Compound, Symmetry, System, Method, Result
Ni3MnO4, P2/m, -, PBEsol, a 2.974 Å; b lattice parameter 5.871 Å; c-axis lattice parameter 4.161 Å
Zr3Ge3N8, C2, "neutral missing Ge atom (site 2 of 2), 28-atom host supercell, chemical potentials taken from the elemental phases", PBE, defect formation energy 4.45 eV